Computed values

Task: estimate the PBEsol on rescaled r²SCAN geometries result for Cl trapped at a vacancy of P in MoP (space group P-6m2) (remark: not checked against measurements).
Answer: base-10 logarithm of the number of vacancies per host atom needed to bind half of the chlorine atoms at 100 °C -87.0, base-10 logarithm of the number of vacancies per host atom needed to bind half of the chlorine atoms at 400 °C -48.5 and base-10 logarithm of the number of vacancies per host atom needed to bind half of the chlorine atoms at 800 °C -30.7

Q: What does RPBE on rescaled r²SCAN geometries give for Cl trapped at a vacancy of Ti in Ti2N (space group P42/mnm) (remark: not checked against measurements; the lowest interstitial has a host atom off its site, which may take a high barrier to reach; in the undisturbed crystal it would dissolve less, bind to vacancies more strongly and perhaps move faster)?
A: The base-10 logarithm of the number of vacancies per host atom needed to bind half of the chlorine atoms at 100 °C is -33.1, the base-10 logarithm of the number of vacancies per host atom needed to bind half of the chlorine atoms at 400 °C is -18.4 and the base-10 logarithm of the number of vacancies per host atom needed to bind half of the chlorine atoms at 800 °C is -11.6.